First-principles data

[GGA-PBEsol] OsLaRa2O6 (No. 225), +3% (001) biaxial strain: density of electronic states g(E) within roughly 0.2 eV on either side of the Fermi level = 0.213 states/eV per atom, electron spin polarization in an energy window around EF = 47.48 %, largest on-site spin moment = 1.918 μB, E_strained − E_unstrained = 23.36 meV per atom, mean biaxial stress (tension positive) = 7.596 GPa